DFT results

r2SCAN run on amorphous HfO2 film with TaN(001) top and bottom electrodes, Ta atom (bonded to 6 N at 2.15 to 2.27 Å and 1 Ta at 2.85 Å; 4.3 Å into the electrode from the electrode's outer plane) in a stack (remark: one small model of the interface) finished: Bader charge of Ta (ground state) = 1.88 e